{"formula": "TiBe4", "sg": "I4/mmm", "case": "(100) surface", "xc": "DFT (r2SCAN)", "work function [eV]": 4.74}
{"formula": "La12Ni6Ga", "sg": "#204", "case": "(1 0 0) surface, ISPIN = 1", "xc": "DFT (r2SCAN)", "work function [eV]": 3.03}
{"formula": "ZrPtGe2", "sg": "#129", "case": "(1 1 3) surface", "xc": "DFT (r2SCAN)", "work function [eV]": 4.35}
{"formula": "Zr3OsO", "sg": "#63", "case": "(0 0 1) surface", "xc": "DFT (r2SCAN)", "work function [eV]": 3.28}